Calculations on PtKO3 (space group R-3) with r2SCAN (remark: metallic, and in good metals electrons carry most of the heat) yield a K/μ of 2.60, a speed of longitudinal sound waves of 4.38 km/s, a transverse elastic wave velocity v_t of 2.21 km/s, an average sound velocity of 2.47 km/s, a θ_D of 300 K and a lower limit of lattice thermal conductivity of 0.81 W m-1 K-1.